Simulation summary

gallium(III) nitride, Cd–Mn defect pair (Cd_{Ga}–Mn_{Ga}), charge -1, spin 2, about Cs symmetry, nucleus: Ga with 4 N at 1.90 to 1.96 Å, 3.2 Å from the atom with the most spin, mean of 2 alike; r2SCAN on HSE06 geometries (remark: the isotropic part lacks core polarization; in a test radical the isotropic part was over 25% off the all-electron value); isotropic hf interaction constant a of ⁶⁹Ga 29.3 MHz; Ga-69 dipolar hyperfine constant A_dip (A∥ = A_iso + 2A_dip) 1.69 MHz
beta-gallia (space group #12), Be–Mg defect pair (Be_{Ga}–Mg_{Ga}), charge -1, spin 1/2, on the Ga site with 4 O at a mean 1.84 Å and the Ga site with 6 O at a mean 2.00 Å, about C1 symmetry, nucleus: Ga with 4 O at 1.83 to 1.86 Å, 3.36 Å from the atom with the most spin; r2SCAN on HSE06 geometries (remark: the isotropic part lacks core polarization; in a test radical the isotropic part was over 25% off the all-electron value); isotropic hf interaction constant a of ⁶⁹Ga -14.9 MHz; Ga-69 dipolar hyperfine constant A_dip (A∥ = A_iso + 2A_dip) 0.56 MHz